DFT results

Compound; Symmetry; Case; Method; Remark; Result; experiment
monoclinic zirconium(IV) oxide; P21/c; fluorine-yttrium pair (F_{O}–Y_{Zr}), lowest-energy structure taken separately for each charge; DD-r2SCAN; not checked against measurements; "relaxation volume for q = -1, E_F at the VBM 10.1 Å3; relaxation volume ΔV_rel of the -1 charge state, Fermi energy at the conduction band edge 9.8 Å3"; -
α-cristobalite SiO2(101) with 4.9 single silanols per nm²; -; band of the O-H stretch of OH bonded to Si (one mode per cell) at the reacting site after the step O-SiMe3* + BCl3 → O-BCl2* + SiMe3Cl (earlier: SiMe3(NMe2) binds at O-H and loses NMe2 as HNMe2), 1.6 nm² cell; PBEsol; the product may have lower forms; mean internuclear distance r of the bonds taking part in the stretch 0.973 Å; -
HfO2; Pca21; polar orthorhombic structure, axes b < c < a, in shear on (001) along [100], other stresses relaxed; HSE06 on r2SCAN geometries; "the same calculation in r2SCAN missed its lab check; the functionals may not fail in the same way"; estimated ideal shear strength (ISS) at the peak strain from r2SCAN 5.10 GPa; -
clean Ir(111); -; ordered monolayer of the amine C18H39N (R-NH2 → RNH2*, R = octadecyl), surface density 5.24 molecules per nm², 1 in each cell; rev-vdW-DF2; not checked against measurements; work function of the surface without the monolayer 5.79 eV; -
cubic gallium mononitride (GaN); F-43m; -; r²SCAN; on a k-mesh that may miss the band edges; theoretical energy gap 2.13 eV; band gap = 3.3 eV (zincblende, extrapolated to 0 K)
hydrogenated a-Si containing 10 atomic percent hydrogen (represented by H12Si108); -; reaction Si-Si + CH3OH → Si-OCH3 + H-Si of one molecule with one Si-Si bond, at a 2.38 Å bond chosen as representative, where the Si under attack is bound to 4 Si and the departing Si to 4 Si, the latter's back bonds at 96°, 110° and 131° to the bond; PBE0-D3(BJ) on r2SCAN+rVV10 geometries; "a learned potential made the glass; the highest of 2 saddles"; theoretical E_g(Γ) at the transition state 2.08 eV; -
initially bare GaAs(110), after adsorbing 4.4 H per nm²; -; 1.35 nm² cell; r2SCAN+rVV10; from a provisional projection; "mean H-As ICOHP for added H bonded to 1 As -5.96 eV; ICOBI-derived mean bond order of H–As bonds formed by added H having 1 As in the first coordination shell 0.95"; -
α-aluminum(III) oxide; R-3c; iridium interstitial defect (Ir_{i}), charge 0, spin 1/2, about C1 symmetry, nucleus: O with 4 Al at 1.90 to 2.00 Å and 1 Ir at 2.48 Å, 2.48 Å from the atom with the most spin; HSE06; "this charge is never the stable one; the sign means little, as η is near 1"; "eQV_zz/h at the ¹⁷O nucleus -1.41 MHz; electric field gradient asymmetry parameter 0.92"; -
tetragonal hafnium(IV) silicate (HfSiO4); I41/amd; lanthanum-hydrogen pair (La_{Hf}–H_{i}), charge +2, spin 1, about C1 symmetry, nucleus: Hf with 8 O at 2.03 to 2.30 Å, 2.09 Å from the atom with the most spin; PBEsol on HSE06 geometries; "the defect's images may have set the spin's place; the isotropic part lacks core polarization"; "¹⁷⁷Hf isotropic hyperfine parameter a_iso -6.33 MHz; dipolar ¹⁷⁷Hf hyperfine coupling constant T (A∥ = a_iso + 2T) -0.23 MHz"; -
hexagonal molybdenum monocarbide (MoC); P-6m2; vacancy-assisted zirconium migration, replacing molybdenum, with a molybdenum-site vacancy as its partner; optB86b-vdW on r2SCAN geometries; not checked against measurements; solute–vacancy binding energy (positive = attractive) 0.47 eV; -
transition state of the gas-phase protolysis Nb(N(CH3)2)5 + CH3CH(CH3)OH → Nb(CH3CH(CH3)O)(N(CH3)2)4 + HN(CH3)2; -; singlet pathway; ωB97X-D3(BJ); -; "H-N distance (forming bond) 1.46 Å; MBO(H···N) for the bond being formed 0.26"; -
elemental silicon-I; -; arsenic-chlorine pair (As_{Si}–Cl_{i}), M_tot = 1 μ_B at q = +1, M_tot = 0 μ_B at q = 0, metastable state at q = 0; r²SCAN; "one charge is never the lowest (negative U); such energies were too low in their lab check"; "vertical emission energy for radiative electron capture at charge state +1 0.07 eV; Franck-Condon photoionization energy for electron release from charge 0 0.49 eV; vertical emission energy for radiative capture of a hole by the defect in charge state 0 0.28 eV; vertical photoionization energy for hole emission from charge state +1 0.70 eV"; -
OH- and H-covered (10-10) face of AlN (one OH on each topmost aluminum, one H on each topmost nitrogen); -; etch step *Al + *OH + HF(g) + NH3(g) → *Al-F + H2O(g) + NH3(g) (HF turning OH into H2O, with NH3 as the proton's relay), periodic slab with a lateral area of 0.93 nm²; r2SCAN+rVV10; "not checked against measurements; a higher saddle may lie on the way; the saddle covers only a later part of the step; the surface is metastable, as it has a lower form"; "activation barrier with respect to the path's initial configuration 0.41 eV; E_TS (relative to separated reactants) -1.09 eV; overall barrier height (greatest energy of any state above any preceding one, desorption steps included) 1.17 eV"; -
monoclinic Al7N8Sc; Cm; aluminum-site platinum (Pt_{Al}), ordered compound, not a random alloy, Wyckoff site 2a, 4 × N at d_avg = 1.91 Å; HSE06; "spin-orbit coupling matters here, and is left out; less sure for a partly filled d or f shell; the host's gap may be too narrow"; "transition level ε(2-/-) measured from the VBM 3.28 eV; transition level ε(2-/-) measured down from the CBM 2.06 eV; transition level ε(3-/2-) measured from the VBM 3.97 eV; transition level ε(3-/2-) measured down from the CBM 1.38 eV"; -
a 3-atom Bi cluster on Ru(0001), with a full layer of H in fcc hollows; -; lowest form found, unreacted with the surface; PBEsol; "the same calculation in r2SCAN+rVV10 missed its lab check; includes the adatoms' reaction with the surface's H"; "island binding energy per atom with respect to well-separated adatoms (> 0 if bound) -0.08 eV; detachment energy of one atom to an isolated adatom -0.17 eV"; -
rock-salt TaC; Fm-3m; P on Ta's site; RPBE; not checked against measurements; isotropic elastic dipole (positive for lattice expansion) -6.0 eV; -